Calculated properties

With PBEsol, we obtain for Au1 Cs2 O4 Pd1 (Amm2) an atomic volume of 23.8 Å^3/atom.
With HSE06, we obtain for AlN (F-43m) a polycrystalline P-wave velocity of 10.85 km/s, a transverse elastic wave velocity in the polycrystal of 6.304 km/s and a Debye temperature from elastic constants of 954.1 K. Experiment gives AlN (P63mc) a transverse speed of sound of 6.27 km/s (ceramic, hot pressed, 1% porosity). Experiment gives AlN (hexagonal, P63mc) a Debye temperature of 950 K (from elastic constants, from polycrystalline elastic constants). Experiment gives AlN (wurtzite, P63mc) a longitudinal speed of sound of 10127 m/s.
With HSEsol, we obtain for the (10-10) surface of V2Mo3Cr4 (P-3m1) (14.5 Å film) a vacuum work function of 4.17 eV.
With HSE06, we obtain for a Sn substitutional on Ge (Sn_Ge) (site 1 of 2) in germanium(IV) sulfide (Fdd2) (1 in every 12 substituted) a calculated widest DOS gap near the Fermi level EF of 3.538 eV and a calculated HOMO-LUMO energy gap ΔEHL of 3.538 eV. Measurements on undoped GeS2 (phase not stated) find a band gap of 3.4 eV.
With r²SCAN, we obtain for a Mn substitutional on Ti (Mn_Ti) (site 2 of 3) in C3 Hf4 N4 Ti3 (R3m) (11.1% Mn doping) a unit-cell parameter a of 3.169 Å, a c of 53.83 Å, an average of the 6 shortest interatomic distances from the doping site of 2.243 Å and a change in average atomic volume of 0.509 %.
Calculations on a (001) slab of Hf1 O4 Sn1 (P2/c) (10.5 Å thick film) with mTASK yield an ionisation energy of 6.83 eV.
Calculations on a (11-20) slab of ordered InP0.6As0.4 (R-3m) (7.8 Å thick film) with PBEsol (remark: doubtful) yield a density of states N(E) averaged over approximately EF ± 0.2 eV of 0.389 states/eV per atom.
Calculations on Sb substituting for P (site 3 of 3) in Ca2AgCu3P4 (P-4m2) (25% Sb) with PBEsol+D3(BJ) (remark: doubtful) yield a real part of the complex refractive index at 589 nm of 3.172.
With r²SCAN, we obtain for a (101) slab of Ag1 Sc4 Zn1 (P4/mmm) (9.4 Å thick film) a calculated band-gap energy of 0.00 eV.
Calculations on a (11-20) slab of Ni1 P2 Si1 (P3m1) (8.6 Å thick film) with TASK yield a vacuum work function of 5.08 eV.
Calculations on a neutral B monovacancy (V_B) in B2 Co5 Si1 (Fmmm) (relative to the pure elements, supercell of 32 atoms) with HSE06 (remark: doubtful: it includes the strain energy of another functional's geometry) yield a formation energy E_f of 0.77 eV.
Calculations on a (001) slab of Mo1 Rh2 (Pnma) (12.3 Å thick film) with HSE06 yield a vacuum work function of 4.28 eV.
Calculations on TaNb3S8 (Imm2) with r2SCAN+D3(BJ) yield a mean interatomic distance between niobium and its 6 nearest neighbouring atoms of 2.471 Å.
Calculations on VCu3O6 (Cmc21) with HSEsol yield a largest on-site spin moment of 0.751 Bohr magnetons.
With MACE-MPA-0 (machine-learned potential), we obtain for a neutral Se monovacancy (V_Se) (next to 3 W) in S4 Se4 Ta1 W3 (Pmm2) (relative to the pure elements, supercell of 24 atoms) (remark: doubtful: it includes the strain energy of another functional's geometry) a formation energy E_f of 2.58 eV.
Calculations on a (001) slab of pyrite lithium superoxide (9.6 Å thick film) with HISS (remark: doubtful: it includes the strain energy of another functional's geometry) yield a surface formation energy of -2.08 J/m2.
With PBEsol, we obtain for a (10-10) slab of Cr1 Ru2 (P63/mmc) (10.7 Å thick film) a total magnetic moment per atom of 0.16 μB per atom.
With r²SCAN, we obtain for a neutral Te vacancy (site 5 of 5) in La4SbTe7 (P-4m2) (24-atom cell, from the pure elements) a formation energy E_f of 3.65 eV.
With HLE17, we obtain for a Ge substitutional on Si (Ge_Si) (site 1 of 2) in y-YDS (1 in every 8 substituted) a calculated widest DOS gap near the Fermi level EF of 5.997 eV and a calculated HOMO-LUMO energy gap ΔEHL of 5.997 eV.
With r2SCAN-L, we obtain for Pt2 Sc1 Y1 (Fm-3m) a density of states N(E) averaged over approximately EF ± 0.2 eV of 0.599 states/eV per atom and an average vF of 6.840 10⁵ m/s.
Calculations on a vanadium substitutional on Ta in O7 Sr3 Ta2 (I4/mmm) (1 in every 4 substituted) with PBEsol+DMFT yield a largest screened d-shell local moment in the paramagnetic phase of 2.832 Bohr magnetons and a largest instantaneous d-shell magnetic moment of 2.958 Bohr magnetons.
Calculations on a (001) slab of Br4 Hg1 Pb2 (C2/m) (21.7 Å thick film) with HSE06 yield a calculated smallest direct gap of 2.566 eV.
With LDA, we obtain for a (10-10)-oriented film of Ir1 Ru2 Sc3 (approx. thickness: 8 Å, orientation: {211} (parent cubic basis), substitution: Pt for outermost Ir) a calculated band-gap energy of 0.00 eV.
With r²SCAN, we obtain for a neutral Pt-on-Au antisite defect (Pt_Au) (next to 5 Ag, 7 Au and 1 Pt) in Ag6 Au8 Pt1 (R-3) (supercell of 30 atoms) an average nearest-neighbor outward relaxation at the defect site of -0.022 Å and a maximum atomic displacement in the host lattice of 0.110 Å.